Simulation summary

At the PBEsol ΔSCF on r²SCAN geometries level, the point defect Wᵢ in zinc blende Si₀.₅Ge₀.₅ in #216 (an ordered alloy, charge 0, atom: Ge with 4 Si at 2.38 to 2.45 Å and 1 W at 2.82 Å, 2.8 Å from the defect) (remark: such values missed their lab check; one k-point can split like atoms by about 0.3 eV) shows a Ge 2p core-level shift (CLS) referenced to the ideal bulk crystal of -0.03 eV. At the r²SCAN-D4//ωB97X-D3(BJ) level, the splitting of a free SnCl₃I molecule into neutral SnCl₂I and Cl fragments (remark: not checked against measurements) shows a ΔE_diss(0 K) of 3.40 eV. According to HSE06 on r²SCAN geometries, Ge (Fd-3m) with Tl on 1.56% of the Ge sites (6.8×10²⁰ cm⁻³) (periodic array of neutral dopants, at the undoped r2SCAN lattice, no spin-orbit coupling, conduction band edge taken at L) (remark: not checked against measurements) has a folding-corrected band slope dE/dk at the Fermi surface relative to the undoped band's of 1, a Bloch character of the unfolded band at the Fermi energy of 81 %, a projection of the band onto Tl atoms at the Fermi surface of 5.5 % and a band weight on replaced host atom (undoped, at FS) of 1.6 %. At the binary-encounter-Bethe (BEB) theory on Hartree-Fock orbitals with an ωB97M-V threshold level, gaseous CS (name: carbon monosulfide) shows a σ_max (total electron-impact ionization) of 5.32 Å². According to transition-state theory on rev-vdW-DF2//r²SCAN+rVV10, the reaction [C4H7O2]* + Hf(NMe2)4 → NMe2* + [C4H7O2]Hf(NMe2)3* (Hf(NMe2)4 = tetrakis(dimethylamido)hafnium) at a full inhibitor layer of butanoic acid (bound by nPrCOOH → C4H7O2* + ½ H2; 6.3 per nm²), less one molecule per cell, on bare Ru(0001) (1.57 nm² cell, gas at 10 Pa) (remark: not checked against measurements; from a constrained structure, not a true saddle; with estimated vibrations) has a decadic logarithm of the rate coefficient in s⁻¹ for reaction out of the adsorbed state at 250 °C of -50.6. According to harmonic transition-state theory on RPBE//rev-vdW-DF2, the elementary step SiN* → N* + Si* on the Si-terminated CoSi₂(111) slab (remark: the surface itself rearranges) has a log10 of the forward rate constant in s⁻¹ at 200 °C of 1.9, a log10 of the forward rate constant in s⁻¹ at 300 °C of 3.8, a log10 of the forward rate constant in s⁻¹ at 400 °C of 5.1 and a common logarithm of the rate constant of the back reaction in s⁻¹ per site, at 300 °C and unit coverages of 11.2. At the PBE0-D4//rev-vdW-DF2 level, solid Zr(C14H20OSi2)Br2 (C14H20OSi2 has SMILES C[Si](C)(O[Si](C)(C)[c-]1cccc1)[c-]1cccc1) (molecular crystal, space group P21/c, 4 formula units per primitive cell) (remark: the same calculation in rev-vdW-DF2 missed its lab check on differences between like compounds) shows an electronic sublimation energy (no vibrational corrections) of 127.1 kJ mol⁻¹, an enthalpy of sublimation at 298 K, estimated as the static sublimation energy minus 2RT of 122.1 kJ mol⁻¹ and a static sublimation energy (D4 dispersion term only) of 128.3 kJ mol⁻¹. According to ωB97M-V//ωB97X-D3(BJ), the gas-phase dissociative ionization e⁻ + BMe2(OMe) → BMe(OMe)⁺ + CH3 + 2 e⁻ (remark: not checked against measurements) has a thermochemical threshold at 0 K of 10.01 eV. According to r²SCAN-D4/SMD//B3LYP-D4 with no outer waters, the aqueous conversion of [Hg(C2H3N3)(H2O)5]²⁺ (octahedral, singlet, ligand bound by 1 ring N, protonated at ring N) to [Hg(C2H3N3)(H2O)4]²⁺ (trigonal bipyramidal, singlet, ligand bound by 1 ring N, protonated at ring N) (balanced by liquid water; ligand, in any protonation state: 1,2,4-triazole) (remark: not checked against measurements) has a standard Gibbs energy difference (products − reactants) at 25 °C of 1.8 kJ mol⁻¹. According to HSE06, N on As's site next to a vacancy of As in zinc-blende GaAs in F-43m (charge 0, spin 1/2, about C1 symmetry, nucleus: Ga with 4 As at 2.45 to 2.46 Å, 4.08 Å from the atom with the most spin) (remark: this charge is never the stable one; the isotropic part lacks core polarization) has a ⁶⁹Ga A-tensor eigenvalue of least magnitude of 70.9 MHz, a ⁶⁹Ga principal hyperfine coupling constant (second largest in magnitude) of 72.5 MHz and a principal value of A(⁶⁹Ga) with the greatest magnitude of 86.5 MHz. At the rev-vdW-DF2//r²SCAN+rVV10 level, CoCp2 adsorbed on amorphous SiO2 with 4.1 OH per nm² (undissociated, 0.69 molecules/nm²) (remark: the same calculation in r2SCAN+rVV10 missed its lab check; one small patch, and a learned potential made the glass; the surface is metastable, as it has a lower form) shows an E_slab+ads − E_slab − E_ads,free of -0.80 eV. At the B3LYP-D4/C-PCM with no outer waters level, [Fe(C₃H₄N₂)₂(H₂O)₄]³⁺(aq) (octahedral, sextet, ligand bound by 2 ring N, protonated at ring N ×2; ligand, in any protonation state: imidazole) shows an O–H distance for the bond involving the most positive hydrogen atom of 0.973 Å, a zero-point energy of 645.8 kJ mol⁻¹ and a Fe coordination number of 6. According to PBEsol on HSE06 geometries, the point defect As_O in monoclinic O₂Zr in #14 (charge 0, spin 1/2, on the O site with 3 Zr at a mean 2.09 Å, about C1 symmetry, nucleus: As with 4 Zr at 2.49 to 2.83 Å and 3 O at 2.60 to 2.81 Å, part of the defect and with the most spin) (remark: this charge is never the stable one) has a quadrupole coupling constant e²qQ/h of ⁷⁵As of 244 MHz and a Voronoi spin population of the atom of 0.503 electrons. According to ωB97M-V//ωB97X-D3(BJ), gaseous Mo(allyl)2⁺ (quartet, cation of: bis(allyl)molybdenum) has a ΔE_elec (doublet − quartet) of 0.19 eV. At the HSE06 on r²SCAN geometries level, a Ga atom (bonded to 4 O; 2.39 Å from the defect) at an O vacancy holding one H (charge -1; as H on metal; the missing O was bonded to 3 Ga; nearest metals Ga at 1.8 Å, Ga at 2.4 Å, Ga at 2.5 Å, Ga at 2.6 Å and Zn at 3.0 Å) in amorphous ternary oxide containing gallium and zinc in a mole ratio of 2 to 1 (remark: such values missed their lab check; a learned potential made the glass; metals trap two of the electrons, and in HSE06 such forms are almost never as stable as charge +1; the sign means little, as η is near 1) shows a ⁷¹Ga quadrupolar coupling constant C_Q of 11.9 MHz. According to harmonic transition-state theory on rev-vdW-DF2, C₂H₂* → CHC* + H* on the Ni/Si-terminated NiSi(010) surface (lattice parameters b < a < c) (remark: this method missed its lab check on barriers) has a log10 of the forward rate constant in s⁻¹ at 200 °C of -0.6, a log10 of the forward rate constant in s⁻¹ at 300 °C of 1.9, a log10 of the forward rate constant in s⁻¹ at 400 °C of 3.6, a common logarithm of the rate constant of the back reaction in s⁻¹ per site, at 300 °C and unit coverages of 6.3 and a log₁₀ of the surface reaction probability per collision from the gas phase at 300 °C of 0.0. According to PBEsol on HSE06 geometries, the Sn_Si-Va_Si associate in diamond cubic Si (charge 0, spin 1, about D3d symmetry, nucleus: Si with 4 Si at 2.35 to 2.36 Å, 3.89 Å from the atom with the most spin, mean of 12 alike) (remark: the ground state is unsure) has a Voronoi spin population of the atom of 0.019 electrons. According to PBE0-D3(BJ)//ωB97X-D3(BJ), the gas-phase dissociation HfCl4(thf) → HfCl3(thf) + Cl (thf: tetrahydrofuran) (remark: not checked against measurements) has a ΔE_diss(0 K) of 5.11 eV. At the r²SCAN+rVV10 on rev-vdW-DF2 geometries level, an ordered monolayer of the thiol C8H18S (R-SH → RS* + H*, R = octyl, H* on a surface anion) on bare Cu2O(111) (3.23 molecules per nm², 1 per cell) (remark: this kind of calculation missed its lab check; such changes were mostly too negative; a non-stoichiometric surface may be more stable; includes a rearrangement of the surface) shows a surface-dipole contribution to the work function change on coating (vacuum-level step, no band bending) of -1.28 eV. According to r2SCAN, the point defect Cu_Zr in ordered Hf₀.₅Zr₀.₅O₂ in #2 (chemically ordered alloy) has a Bader charge on Cu for defect charge state q = +3 of 1.33 e, a Bader charge on Cu for defect charge state q = +2 of 1.37 e, a Bader charge on Cu for defect charge state q = +1 of 1.33 e, a Bader charge on Cu for defect charge state q = -2 of 1.21 e and a Bader charge on Cu for defect charge state q = -3 of 0.77 e. At the RPBE//rev-vdW-DF2 level, the elementary step CH₂CHC* + * → CHCHC* + H* on TaSi₂(10-12) with Si termination (remark: not checked against measurements; the surface itself rearranges) shows a reaction energy E_rxn, non-interacting separate adsorbates of -0.29 eV. According to r²SCAN+rVV10, the reaction N-H* + Hf(NO3)4 → N-Hf(NO3)3* + HNO3 on AlN(0001) with 75% of the surface Al atoms bearing NH₂ and 25% bearing NH₃ (cell footprint 1.00 nm²) (remark: the polar slab has an unscreened field) has a Bader charge on the reacting Hf atom in the transition state of 2.64 e. According to transition-state theory on optB88-vdW//r²SCAN+rVV10, the reaction Et2S2 → C2H5S* + C2H5S* (Et2S2 = diethyl disulfide) on bare Cu(111) (0.88 nm² cell, gas at 10 Pa) (remark: r2SCAN+rVV10 missed its lab check on sticking probabilities; crowded by its periodic images) has a log10 of the net turnover frequency in s⁻¹ at 150 °C, neglecting competing reactions of 4.4, a log10 of the net turnover frequency in s⁻¹ at 250 °C, neglecting competing reactions of 4.3, a log10 of the net turnover frequency in s⁻¹ at 350 °C, neglecting competing reactions of 4.3 and a log10 of the net turnover frequency in s⁻¹ at 450 °C, neglecting competing reactions of 3.3. According to r2SCAN, a Ga atom (bonded to 5 O; to 4 O without the defect; 2.49 Å from the defect) at interstitial H (charge -1; as a hydroxyl; nearest metals Ga at 2.2 Å, Ga at 2.5 Å, Ga at 2.7 Å, Zn at 2.8 Å and In at 3.0 Å) in amorphous InGaZnO4 (remark: not checked against measurements; a learned potential made the glass; metals trap two of the electrons, and in HSE06 such forms are almost never as stable as charge +1; includes a lasting rearrangement of the glass; without the cell's charged background, about 0.2 eV higher per unit of positive charge; with the core hole its sign may differ) has an initial-state Ga 1s core-level binding energy shift relative to the Ga average in the defect-free film of -0.40 eV and a Ga 1s BE shift (initial state only, same atom, defective minus pristine) of -0.12 eV.